First-principles data

r2SCAN+rVV10 predicts that rutile-type TiO2 (I-4 structure, constrained to the SnO2 lattice in the (001) film plane) (remark: not checked against measurements) has an oxygen character of the valence-band-edge states of 0.94, a titanium character of the valence-band-edge states of 0.06, a Ti contribution to the conduction band minimum of 0.95 and an O contribution to the conduction band minimum of 0.05.

r2SCAN+rVV10 gives rutile TiO2 with 2 La for Ti and 1 O vacancy in 8 formula units (lowest arrangement found, (101) film clamped to the lattice of SnO2, space group P1) (remark: not checked against measurements; the rutile cell is probably only metastable; the rutile cell is partly reconstructed; for one orientation of the dopants) an oxygen character of the valence-band-edge states of 0.95, a Ti contribution to the conduction band minimum of 0.91 and an O contribution to the conduction band minimum of 0.08.

r2SCAN+rVV10 predicts that perovskite SrTiO3 with 2 N for O and 1 O vacancy in 8 formula units (lowest arrangement found, stress-free, space group Pm) (remark: not checked against measurements) has an oxygen character of the valence-band-edge states of 0.58, a nitrogen character of the valence-band-edge states of 0.32, a titanium character of the valence-band-edge states of 0.06 and a Ti contribution to the conduction band minimum of 0.94.

r2SCAN+rVV10 gives Lu/F co-substituted anatase TiO2 with 1 Lu on the Ti sublattice and 1 F on the O sublattice per 8 f.u. (lowest arrangement found, stress-free, space group Cmm2) (remark: not checked against measurements; 4f levels left out) an oxygen character of the valence-band-edge states of 0.94 and a Ti contribution to the conduction band minimum of 0.98.

r2SCAN+rVV10 gives perovskite SrTiO3 with 1 Y substituting for Ti and 1 H interstitial per 8 formula units (most stable configuration found, fully relaxed cell, P1 symmetry) (remark: not checked against measurements) an oxygen character of the valence-band-edge states of 0.96 and a Ti contribution to the conduction band minimum of 0.94.

r2SCAN+rVV10 predicts that SrHfO3 (perovskite) with vacancy concentrations of 1/8 V_Sr and 1/8 V_O per formula unit (Pm-symmetry configuration, lowest in energy of those found, stress σ = 0) (remark: not checked against measurements) has an oxygen character of the valence-band-edge states of 0.96, a Hf contribution to the conduction band minimum of 0.66, an O contribution to the conduction band minimum of 0.24 and a Sr contribution to the conduction band minimum of 0.10.

r2SCAN+rVV10 predicts that SrTiO3 crystallized in a perovskite lattice ((001) film at +1% biaxial strain, space group Ima2) (remark: not checked against measurements) has an oxygen character of the valence-band-edge states of 0.98 and a Ti contribution to the conduction band minimum of 0.93.

r2SCAN+rVV10 gives SrTiO3 in the perovskite structure with 1 Nb and 1 N substituting for Ti and O, respectively, per 8 f.u. (most stable configuration found, fully relaxed cell, P1 symmetry) (remark: not checked against measurements) an oxygen character of the valence-band-edge states of 0.69, a nitrogen character of the valence-band-edge states of 0.24, a Ti contribution to the conduction band minimum of 0.86 and a Nb contribution to the conduction band minimum of 0.08.